[DFT-PBEsol] calcium germanide Ca₅Ge₃ [#140], point defect As_Ge (9-fold site), 1 in 12: DOS within ~0.4 eV of E_F = 0.381 states/eV per atom
[HSEsol] TiNiCuAl, (110) film, about 8 Å thick: calculated VBM–CBM gap = 0.00 eV
[DFT-HSE06] rubidium palladium platinum oxide Rb₂PdPtO₄ [#38], (010) slab, 7.3 Å film: work function = 4.04 eV
[DFT-r2SCAN] BaSbAsO₆ [#149], point defect V_O×, 27-atom cell: average nearest-neighbor outward relaxation at the defect site = 0.028 Å, largest host-atom relaxation distance = 0.525 Å
[DFT-HSE06] CdAg₂SiSeTe₃ [#8], (010) slab, 17.5 Å film: surface energy per unit area = 0.32 J/m2
[PET-MAD-S 1.6+D3(BJ) (machine-learned potential)] Mo₃WS₄Se₄ [#187], point defect V_Se× (next to 3 Mo), 36-atom cell, from the pure elements: defect formation energy = 2.49 eV
[DFT-HSE06] geikielite (TiMgO₃), point defect H_O, 1 in 24: lattice parameter a = 5.054 Å, lattice constant c = 13.87 Å, doped-site bond distance d_avg, averaged over the 4 nearest neighbours = 2.111 Å, volumetric strain based on volume per atom = 0.381 %
[r2SCAN+SOC] Ag₂Rh₂Ca₃SrN₂ [#69]: enthalpy of formation = -0.58 eV/atom
[TM] hafnium tantalum germanide Hf₂TaGe₂ [#127], point defect V_Ge×, 30-atom cell: DOS within ~0.4 eV of E_F = 0.554 states/eV per atom
[DFT-HSE06] BiGaSe3 [P21/m], (010) surface, 3.9 Å film: calculated VBM–CBM gap = 2.91 eV
[PET-MAD-S 1.6 (machine-learned potential)] SrHg3 [P63/mmc], Na substituting for Sr, 1 in 6: substitution energy E_sub = 1.08 eV
[SevenNet-l3i5 (machine-learned potential)] Ir₃Mn₃Zr₃SiGe₂ [#44] (remark: doubtful: it relaxed to a cell whose proportions differ from the given one's by over 8%): enthalpy of formation = -0.47 eV/atom
[SevenNet-0 (machine-learned potential)] Al₂Ga₂PAs₃ [#25], point defect Hᵢ×, 32-atom cell, from the pure elements: defect formation energy = 0.74 eV
[DFT-PBEsol] iron cobalt silicide Fe₄CoSi [#123] (remark: without LO-TO splitting): top zone-centre optical mode = 375 cm⁻¹
[rev-vdW-DF2] Zr2Sn2PtS10 [P3m1]: calculated largest energy gap near the Fermi level = 0.526 eV, calculated HOMO-LUMO energy gap ΔE_HL = 0.526 eV
[MACE-MPA-0 (machine-learned potential)] HfNbCSn [#164], (112̄0) slab, 4.9 Å film: surface energy per unit area = 1.93 J/m2
[DFT-r2SCAN] SrCaTi2O6 [I-42m], neutral Ti vacancy, 40-atom cell, from the pure elements: defect formation energy = 16.52 eV
[vdW-DF] monoclinic WNiO₄, (010) slab, 5.6 Å film (remark: not the ground state): E_vac − E_CBM = 6.58 eV
[DFT-r2SCAN] platinum cobalt oxide PtCoO₂ [#166], point defect Ni_Co, 25% Ni: lattice parameter a = 2.829 Å, lattice constant c = 17.89 Å, doped-site bond distance d_avg, averaged over the 6 nearest neighbours = 1.952 Å, volumetric strain based on volume per atom = 0.994 %
[DFT-HSE06] rock-salt ZnO [Fm-3m], Na substituting for Zn, 1 in 27: calculated largest energy gap near the Fermi level = 2.716 eV, calculated HOMO-LUMO energy gap ΔE_HL = 0.000 eV, maximum site-projected spin moment = 0.055 μ_B [expt.: undoped ZnO (hexagonal): band gap 3.2 eV (300 K, direct)]
[DFT-r2SCAN] wurtzite-derived ZnSiN2, B substituting for Zn, 1 in 8: net μ_spin per cell = 1 μ_B, maximum site-projected spin moment = 0.089 μ_B
[DFT-r2SCAN] strontium iridium indium antimonide Sr₂Ir₄InSb₃ [#21], point defect Sn_Sb (4-fold site), 1 in 9: lattice parameter a = 6.282 Å, b lattice parameter = 6.285 Å, lattice constant c = 11.10 Å, doped-site bond distance d_avg, averaged over the 4 nearest neighbours = 2.709 Å, volumetric strain based on volume per atom = 0.046 %
[PET-OMAD-S+D3(BJ) (machine-learned potential)] MgKSbCl₆ [#149]: elastic stiffness coefficient c44 = 9.36 GPa, Hill-averaged Poisson ratio = 0.347, longitudinal sound velocity v_l (polycrystalline) = 3.345 km/s, v_t (polycrystal) = 1.620 km/s, elastic Debye temperature θ_D = 180.0 K
[DFT-r2SCAN] Ti-Zn-Al compound Ti₂Zn₃Al₃ [#47], point defect V_Zn× (next to 6 Al, 4 Ti and 2 Zn), 32-atom cell, from the pure elements: defect formation energy = 1.93 eV
[mBJ] Mg2TiO4 [P4122], Sc substituting for Ti, 1 in 4: net μ_spin per cell = 1.002 μ_B, maximum site-projected spin moment = 0.407 μ_B
[MACE-MPA-0+D3(BJ) (machine-learned potential)] beta-PtO₂ [#58], point defect V_Pt×, 24-atom cell, O-rich: defect formation energy = 1.66 eV
[evGW0@r2SCAN] Cs2K2Na4Te3Se [Pm]: calculated VBM–CBM gap = 3.46 eV
[DFT-r2SCAN] AlCuSeTe [#9]: lattice parameter a = 8.223 Å, b lattice parameter = 8.224 Å, lattice constant c = 7.036 Å
[DFT-PBEsol] Hf-Co-Ga compound HfCo₂Ga [#225]: DOS within ~0.4 eV of E_F = 0.579 states/eV per atom, degree of spin polarisation around E_F = 30.43 %, maximum site-projected spin moment = 0.533 μ_B
[BEEF-vdW] Fe-Ga compound Fe₇Ga₃ [#12], (110) slab, 10.5 Å film: DOS within ~0.2 eV of E_F = 0.734 states/eV per atom, maximum site-projected spin moment = 2.762 μ_B
[DFT-PBEsol] AlIn₃N₃P [#156], point defect Nᵢ×, 32-atom cell: DOS within ~0.4 eV of E_F = 0.122 states/eV per atom
[TPSS] lead oxide Pb₃O₄ [#55], point defect Bi_Pb (site 1 of 2), 1 in 12 (remark: doubtful: the moment doesn't fit the electron count, so bands are partly filled on this k-mesh): calculated HOMO-LUMO energy gap ΔE_HL = 0.000 eV